{"compound": "Cu₂NpI₆", "space_group": "C2/m, no. 12", "method": "r2SCAN+U+rVV10", "electronic density of states at the Fermi level N(EF) [per eV per atom]": 0.47}
{"compound": "Ba2Ir2Ga", "space_group": "C2/c", "method": "DFT (r2SCAN)", "electronic density of states at the Fermi level N(EF) [per eV per atom]": 0.45}
{"compound": "YAgInSn", "space_group": "Pmmm, no. 47", "method": "DFT (r2SCAN)", "electronic density of states at the Fermi level N(EF) [per eV per atom]": 0.31}
{"compound": "Zr₄CON₂", "space_group": "P2/m, no. 10", "method": "DFT (r2SCAN)", "electronic density of states at the Fermi level N(EF) [per eV per atom]": 0.28}
{"compound": "La₂NiSi", "space_group": "R3m, no. 160", "method": "DFT (r2SCAN)", "electronic density of states at the Fermi level N(EF) [per eV per atom]": 0.34}
{"compound": "HfZr3Cu2", "space_group": "P4mm", "method": "DFT (r2SCAN)", "electronic density of states at the Fermi level N(EF) [per eV per atom]": 0.48}
{"compound": "Sc₆P₅S", "space_group": "C2/m, no. 12", "method": "DFT (r2SCAN)", "electronic density of states at the Fermi level N(EF) [per eV per atom]": 0.17}
{"compound": "BaCu₃In₂", "space_group": "Cmcm, no. 63", "method": "DFT (r2SCAN)", "electronic density of states at the Fermi level N(EF) [per eV per atom]": 0.44}
{"compound": "Y₂CuIn₈", "space_group": "P4/mmm, no. 123", "method": "DFT (r2SCAN)", "electronic density of states at the Fermi level N(EF) [per eV per atom]": 0.34}
{"compound": "YTiGe₃", "space_group": "P6₃/mmc, no. 194", "method": "DFT (r2SCAN)", "electronic density of states at the Fermi level N(EF) [per eV per atom]": 0.24}
{"compound": "Ca₂Pt₃CuGe₄", "space_group": "P4̄m2, no. 115", "method": "DFT (r2SCAN)", "electronic density of states at the Fermi level N(EF) [per eV per atom]": 0.40}
{"compound": "Ti5Nb2Mo4", "space_group": "P-1", "method": "DFT (r2SCAN)", "electronic density of states at the Fermi level N(EF) [per eV per atom]": 1.20}
{"compound": "Sr2Mg3Zn4", "space_group": "Cmce", "method": "DFT (r2SCAN)", "electronic density of states at the Fermi level N(EF) [per eV per atom]": 0.47}
{"compound": "La₂Au₅Al₈Si₂", "space_group": "Cmmm, no. 65", "method": "DFT (r2SCAN)", "electronic density of states at the Fermi level N(EF) [per eV per atom]": 0.35}
{"compound": "BaPd₂Bi₂", "space_group": "I4/mmm, no. 139", "method": "r2SCAN+rVV10", "electronic density of states at the Fermi level N(EF) [per eV per atom]": 0.39}
{"compound": "ScHfPt4In2", "space_group": "P-6m2", "method": "DFT (r2SCAN)", "electronic density of states at the Fermi level N(EF) [per eV per atom]": 0.55}
{"compound": "Sr₂Cu₆GaAl", "space_group": "R3̄m, no. 166", "method": "DFT (r2SCAN)", "electronic density of states at the Fermi level N(EF) [per eV per atom]": 0.44}
{"compound": "La5Co2Te", "space_group": "I4/mcm", "method": "DFT (r2SCAN)", "electronic density of states at the Fermi level N(EF) [per eV per atom]": 0.82}
{"compound": "Pt₂CuAg", "space_group": "R3̄m, no. 166", "method": "DFT (r2SCAN)", "electronic density of states at the Fermi level N(EF) [per eV per atom]": 0.38}
{"compound": "Sc6Ni2Pt", "space_group": "Immm", "method": "DFT (r2SCAN)", "electronic density of states at the Fermi level N(EF) [per eV per atom]": 0.95}
{"compound": "CrTaS₄", "space_group": "P2/m, no. 10", "method": "r2SCAN+rVV10", "electronic density of states at the Fermi level N(EF) [per eV per atom]": 0.045}
{"compound": "Ni₃Ge₄", "space_group": "C2/m, no. 12", "method": "DFT (r2SCAN)", "electronic density of states at the Fermi level N(EF) [per eV per atom]": 0.41}
{"compound": "CaRhSi₂", "space_group": "Cmcm, no. 63", "method": "DFT (r2SCAN)", "electronic density of states at the Fermi level N(EF) [per eV per atom]": 0.39}
{"compound": "La₃TeS₂", "space_group": "P3̄m1, no. 164", "method": "r2SCAN+rVV10", "electronic density of states at the Fermi level N(EF) [per eV per atom]": 0.54}
{"compound": "CaNiAlSi₂", "space_group": "I4̄m2, no. 119", "method": "DFT (r2SCAN)", "electronic density of states at the Fermi level N(EF) [per eV per atom]": 0.24}
{"compound": "Ca₃PtIn₃Ge₂", "space_group": "P6̄2m, no. 189", "method": "DFT (r2SCAN)", "electronic density of states at the Fermi level N(EF) [per eV per atom]": 0.25}
{"compound": "PdPt₆Cu", "space_group": "Fm3̄m, no. 225", "method": "DFT (r2SCAN)", "electronic density of states at the Fermi level N(EF) [per eV per atom]": 1.17}
{"compound": "YPt₈Sb₂", "space_group": "C2/m, no. 12", "method": "DFT (r2SCAN)", "electronic density of states at the Fermi level N(EF) [per eV per atom]": 0.49}
{"compound": "Sc₂Ru₂Ga", "space_group": "Immm, no. 71", "method": "DFT (r2SCAN)", "electronic density of states at the Fermi level N(EF) [per eV per atom]": 0.56}
{"compound": "YB", "space_group": "Pnma, no. 62", "method": "DFT (r2SCAN)", "electronic density of states at the Fermi level N(EF) [per eV per atom]": 0.24}
{"compound": "MgZr₂Ir₂", "space_group": "P4/mbm, no. 127", "method": "DFT (r2SCAN)", "electronic density of states at the Fermi level N(EF) [per eV per atom]": 0.68}
{"compound": "Nb₂S₃", "space_group": "C2/m, no. 12", "method": "DFT (r2SCAN)", "electronic density of states at the Fermi level N(EF) [per eV per atom]": 0.36}